{"compound": "an extra Ca atom in amorphous Zn2SiO4", "system": "charge +2, mean over cells", "method": "DFT-r2SCAN", "remark": "a learned potential made the glass", "Bader net charge qB of Ca at the top of the migration barrier [e]": 1.58, "net spin moment at the transition state of migration [Bohr magnetons]": 0.0, "shortest interatomic distance to Ca at the migration transition state [Å]": 2.16, "network deformation energy of the glass in the activated state of the diffusion hop [eV]": 3.49}